Simulation summary

ωB97X-D3(BJ) run on product complex of the gas-phase protolysis TaH2(CH3O)Cp2 + CH3OH → TaH(CH3O)2Cp2 + H2, 2S+1 = 1 finished: entropy at 298 K and 1 bar relative to the separated reactants = -143.6 J/(mol K), total Hirshfeld charge on the first reactant's atoms = 0.23 e